Calculated properties

Crystal, Symmetry, Method, Room-temperature resistivity [micro-ohm cm]
monoclinic ZrNbCN, P21/m, PBEsol, 21.2
tetragonal BaMg3La2, P4/mmm, PBEsol, 75.6